Computed values

Task: estimate the PBEsol on rescaled r²SCAN geometries result for an unsupported (110) film with a thickness of 0.61 nm, made of AlNi in Pm-3m (thickness: 3 atomic layers, top-side adsorbate: ordered N at 8.6 atoms/nm², temperature: 300 K, transport direction: [1-10]) (remark: not checked against measurements).
Answer: G_ball/W (ΔEF = -0.2 eV) 3.17 G₀/nm, G_ball/W (ΔEF = -0.1 eV) 3.26 G₀/nm, G_ball/W (ΔEF = +0.1 eV) 3.43 G₀/nm and G_ball/W (ΔEF = +0.2 eV) 2.55 G₀/nm

Q: What does HSE06 on r²SCAN geometries (VASP) give for scandium on a gallium site at an antiphase domain boundary lying on (110) in AsGa in F-43m (after in-plane sliding from the ideal configuration, defect charge 0, with respect to the same defect in the bulk) (remark: not checked against measurements; the reference site may not be converged)?
A: The site energy at 0.9 Å from the fault center with 1 Ga and 3 As neighbors is 0.769 eV and the segregation energy at a site with 4 arsenic neighbours, 3.0 Å from the fault centre is -0.100 eV.

Q: What does transition-state theory on rev-vdW-DF2//r²SCAN+rVV10 give for the reaction MoCl5 → MoCl4* + Cl* at a full inhibitor layer of butanal (bound by butanal → C4H7O* + ½ H2; 5.9 per nm²), less one molecule per cell, on pristine Mo(110) (1.54 nm² surface unit cell, gas-phase pressure of 10 Pa) (remark: not checked against measurements; each molecule is taken to wait as the bound ion; from a constrained structure, not a true saddle; other bonds change too; the inhibitors move aside, over an unknown barrier; the top may be a constrained point on the way into the layer; with estimated vibrations)?
A: The log10 of the reverse rate constant in s⁻¹ at 400 °C is -1.6.

Task: estimate the PBEsol + a Boltzmann size-effect model result for β-LiAl in Fd-3m (averaged over orientations, single crystal with fully diffuse surfaces) (remark: not checked against measurements; its bulk resistivity comes from a calculation that missed its lab check).
Answer: line resistivity at 295 K (5 nm CD, aspect ratio 1) 97.7 micro-ohm cm, line resistivity at 295 K (10 nm CD, aspect ratio 1) 66.1 micro-ohm cm, line resistivity at 295 K (20 nm CD, aspect ratio 1) 49.8 micro-ohm cm and line resistivity at 295 K (50 nm CD, aspect ratio 1) 39.8 micro-ohm cm

Task: estimate the rev-vdW-DF2//r²SCAN+rVV10 result for MoCl5 adsorbed on a full inhibitor layer of aniline (bound by aniline + OH* → C6H6N* + H2O; 3.6 per nm²) on (0001) surface of wurtzite CoO bearing 5.7 bridging OH groups per square nanometre, representing cobalt native oxide (A = 1.40 nm² per cell) (remark: not checked against measurements; includes a rearrangement of the surface; it binds more strongly between the inhibitors; the adsorbed precursor is ionized, so this holds only at about one per cell; this method nearly closes the oxide's gap).
Answer: E_ads of the molecule (negative = bound) -1.54 eV

Task: estimate the rev-vdW-DF2 result for an ordered monolayer of the thiol C4H10S (R-SH → RS* + H*, R = butyl, H* on a surface anion) on bare rutile TiO2(110) (grafting density 3.49 molecules/nm², 2 per simulation cell) (remark: this kind of calculation missed its lab check; sensitive to the slab's thickness; such tilts were far too large; protons moved, so the layer isn't quite the equation's product).
Answer: mean tilt angle θ of the tails relative to the surface normal 54 degrees

Q: What does r²SCAN + T-matrix and Boltzmann transport give for a vacancy on the O sublattice of wurtzite OZn in P63mc (uncharged defects, concentration 1×10^20 cm^-3) (remark: this method missed its lab check; a lower structure may have been missed; this charge state may not be the stable one)?
A: The mean phonon-defect scattering rate τ⁻¹ at a frequency of 1.5 THz is 1.8 ns⁻¹, the mean phonon-defect scattering rate τ⁻¹ at a frequency of 2 THz is 8.5 ns⁻¹, the mean phonon-defect scattering rate τ⁻¹ at a frequency of 3 THz is 51 ns⁻¹ and the mean phonon-defect scattering rate τ⁻¹ at a frequency of 4 THz is 52 ns⁻¹.

Task: estimate the GGA-PBEsol result for wurtzite AlN with Sc on 25% of the cation sites ((0001) film at -3% biaxial strain, one quasi-random Al36Sc12N48 cell) (remark: not checked against measurements).
Answer: clamped static relative permittivity perpendicular to the c axis 9.32 and static relative permittivity εr along c at constant strain 11.24

Q: What does ωB97M-V//ωB97X-D3(BJ) give for MoOBr → MoO + Br (gas phase) (remark: not checked against measurements)?
A: The 0 K bond dissociation energy is 4.03 eV.

Q: What does binary-encounter-Bethe (BEB) theory on Hartree-Fock orbitals with an ωB97M-V threshold give for gaseous TaF5(NH3) (name: amminepentafluorotantalum) (remark: not checked against measurements; Hartree-Fock's electronic state may differ from DFT's)?
A: The rate coefficient for ionization by electron impact (Maxwell–Boltzmann distribution, k_BT_e = 2 eV) is 1.7e-17 m³/s, the rate coefficient for ionization by electron impact (Maxwell–Boltzmann distribution, k_BT_e = 3 eV) is 3.1e-16 m³/s, the rate coefficient for ionization by electron impact (Maxwell–Boltzmann distribution, k_BT_e = 5 eV) is 4.2e-15 m³/s and the rate coefficient for ionization by electron impact (Maxwell–Boltzmann distribution, k_BT_e = 10 eV) is 3.8e-14 m³/s.

Q: What does LAK ΔSCF on r²SCAN geometries give for an In atom (with a share of the trapped electrons; neighbours O at 2.15, 2.31, 2.35 and 2.40 Å; nearest metal Zn at 2.76 Å; 4.5 Å from the defect) at interstitial H (charge -1; as a hydroxyl; nearest metals Zn at 2.4 Å, Zn at 2.6 Å, In at 2.7 Å, In at 2.7 Å and Zn at 2.8 Å) in amorphous In-Ga-Zn oxide (In:Ga:Zn = 2:1:3) (remark: not checked against measurements; a learned potential made the glass; it may ionize in a larger cell; metals trap two of the electrons, and in HSE06 such forms are almost never as stable as charge +1; includes a lasting rearrangement of the glass; without the cell's charged background, about 0.2 eV higher per unit of positive charge)?
A: The ΔBE(In 3d) relative to the In mean in the defect-free film is -0.62 eV.

Task: estimate the transition-state theory on optB88-vdW//r²SCAN+rVV10 result for the reaction TaCl5 → TaCl4* + Cl* at a full inhibitor layer of aniline (bound by aniline → C6H6N* + ½ H2; 5.4 per nm²) on pristine Cu(111) (1.48 nm² surface unit cell, gas-phase pressure of 10 Pa) (remark: not checked against measurements; a surface atom is drawn up, over an unknown barrier; from a constrained structure, not a true saddle; its electronic state is in doubt; the final products' energy is unknown; with estimated vibrations).
Answer: log10 of the net rate per site in s⁻¹ at 250 °C, ignoring competing reactions -19.1, log10 of the net rate per site in s⁻¹ at 400 °C, ignoring competing reactions -14.9 and log10 of the net rate per site in s⁻¹ at 550 °C, ignoring competing reactions -12.2

Task: estimate the r²SCAN with spin–orbit coupling + Boltzmann transport with a constant mean free path result for AuGeSc in P63mc (r2SCAN-relaxed structure) (remark: not checked against measurements; its Fermi surface is small, so slight doping could change this greatly).
Answer: relative resistivity change in a transverse magnetic field (orbital effect, averaged over three axes, B times mean free path of 100 T nm) 1.3 %, relative resistivity change in a transverse magnetic field (orbital effect, averaged over three axes, B times mean free path of 1000 T nm) 65 %, ordinary (orbital) longitudinal magnetoresistance averaged over three axes at a field–mean-free-path product of 100 T nm 0.21 % and ordinary (orbital) longitudinal magnetoresistance averaged over three axes at a field–mean-free-path product of 1000 T nm 6.4 %

Q: What does optB88-vdW//rev-vdW-DF2 give for the reaction Ru(CO)* → Ru* + CO* on Ru(10-15) (remark: the same calculation in rev-vdW-DF2 missed its lab check; an earlier saddle may be higher)?
A: The activation barrier relative to the adsorbed reactant is 0.19 eV.

Q: What does LDA on r²SCAN+rVV10 geometries give for a free-standing (011) slab of polar orthorhombic (Pca21) HfO2 with 8 cation layers (1 by 2 cell, polar axis c, positive face takes up 1 OH⁻ and negative face an equal number of H⁺ per 74 Å² cell) (remark: not checked against measurements)?
A: The relative energy of the parent bulk polymorph, referenced to bulk monoclinic P21/c is 48.6 meV per cation.

Q: What does r²SCAN+rVV10 give for the reaction Si-F + HF → Si-F + HF of one molecule with one Si-F bond in fluorinated silicate glass (SiOF) containing 7 at.% F (Si36F8O68 cell) (at one 1.59 Å bond picked as typical, with the attacked Si bonded to 1 F and 3 O, and the leaving F to 1 Si, in the product) (remark: the glass is a bond-switching model)?
A: The distance of the molecule's fluorine atom from the attacked silicon atom is 1.59 Å.

Task: estimate the r²SCAN result for Al2O3 in R-3c (corundum phase, [0001] compression, transverse and shear stresses relaxed) (remark: past the first instability in r2SCAN).
Answer: effective elastic modulus of the slowest sound wave at a compressive strain of 24% -73.6 GPa, effective elastic modulus of the slowest sound wave at a compressive strain of 26% -2265 GPa and effective elastic modulus of the slowest sound wave at a compressive strain of 30% -132.4 GPa

Task: estimate the r²SCAN + harmonic transition-state theory result for oxygen vacancy near the a-SiO2/a-InGaZnO4 interface (0.1 Å into the amorphous SiO2 from interface 2, total charge +1, reaction: H in the O vacancy → the vacancy + H on a nearby anion) (remark: one path at one site in one model; only H's modes are counted; no tunnelling; not checked against measurements).
Answer: H/D KIE for the forward step at 125 °C 2.2, H/D KIE for the forward step at 400 °C 1.7, kinetic isotope effect on the reverse rate constant, kH/kD, at 125 °C 4.6 and kinetic isotope effect on the reverse rate constant, kH/kD, at 400 °C 2.6

Q: What does PBE0-D3(BJ)/SMD//B3LYP-D4 give for the aqueous cleavage of the Si-H bond of Si-H on the dimer of a nine-atom cage cut from Si(100) and capped with H (a cluster model of silicon) by OH⁻ (3 extra explicit H2O, [etchant] = 1 M, associative pathway) (remark: this method missed its lab check)?
A: The Gibbs free energy of the reactant complex relative to the separated reactants at 25 °C is 30.6 kJ mol⁻¹, the Gibbs free energy of the first transition state (Si-O bond formation) relative to the separated reactants at 25 °C is 55.6 kJ mol⁻¹, the ΔG of the first intermediate (adduct) vs. separated reactants at 25 °C is 33.7 kJ mol⁻¹, the ΔG(isolated reactants → transition state 2) for cleavage of the Si–H bond at 25 °C is 70.4 kJ mol⁻¹, the G(INT2) − G(separated reactants) at 25 °C (bond broken, new group on the center) is 57.4 kJ mol⁻¹ and the Gibbs free energy of the product complex relative to the separated reactants at 25 °C is -51.6 kJ mol⁻¹.

Task: estimate the CCSD(T)//ωB97X-D3(BJ) result for the gas-phase dissociative ionization e⁻ + SnI2 → SnI + I⁺ + 2 e⁻ (remark: not checked against measurements).
Answer: 0 K thermochemical limit for the reaction 12.82 eV

Task: estimate the ωB97M-V//ωB97X-D3(BJ) result for Hf(SH)3(g) dissociating to Hf(SH)2(g) and SH(g) (remark: not checked against measurements).
Answer: 0 K bond dissociation energy 3.80 eV

Task: estimate the r²SCAN result for an B atom in an interstitial site at the Σ5 (310) symmetric tilt grain boundary with tilt axis [001] in fluorite CoSi2 (one solute per 0.89 nm² of boundary area) (remark: not checked against measurements; the host has moments that may be an artifact; the fracture surfaces are metastable).
Answer: Rice-Wang change in work of separation per solute atom, solute left in its as-cleaved position (negative if embrittling) 0.10 eV, change in the Griffith work of interfacial separation due to the solute (solute left at the site where cleavage finds it) 0.02 J/m2 and ΔEFS, interstitial solute from bulk CoSi2 to the cleaved surface, solute not relocated after cleavage (negative if bound) -2.59 eV

Q: What does optB86b-vdW give for a vertical stack of monolayer PtSe2 (top) and polar monolayer CuInP2Se6 (bottom) (√3×√3 supercell stacked on 1×1 with a 30° rotation, lattice mismatch taken up by the polar layer, whose dipole points towards the PtSe2 on its side with Cu) (remark: not checked against measurements)?
A: The valence band edge referenced to the upper vacuum level is -5.778 eV and the CB edge position vs. top vacuum level is -4.699 eV.

Q: What does r²SCAN give for a substitutional fluorine impurity (F_O) in amorphous In-Ga-Zn-O of composition In:Ga:Zn = 1:2:1 (at an O site with original Ga–O bond lengths of 1.88, 1.93 and 1.98 Å) (remark: a learned potential made the glass; not checked against measurements; one site in one model)?
A: The reaction energy for filling the oxygen vacancy with ½F2 (charge state 0 → +1, Fermi level at the CBM, negative if favorable) is -5.16 eV and the reaction energy for filling the oxygen vacancy with ½F2 (charge state +2 → +1, Fermi level at the CBM, negative if favorable) is -4.27 eV.